Formula & Symmetry & Theory & Onset of the high-absorption region (α ≥ 10/μm) [eV] & 589 nm reflectivity [%] & Refractive index at 589 nm & k at 589 nm & Refractive index at 193 nm & k at 193 nm \\
\hline
Be$_{4}$CdTe$_{5}$ & I$\bar{4}$m2, #119 & r²SCAN & 3.124 & 23.93 & 2.915 & 0.000 & 1.722 & 2.904 \\